DFT results

Calculations on the gas-phase reaction AgCl(py) → AgCl + pyridine (py: pyridine) with CCSD(T)//PBE0-D3(BJ) (remark: not checked against measurements) yield a bond strength as the dissociation enthalpy at T = 298 K of 140.3 kJ mol⁻¹.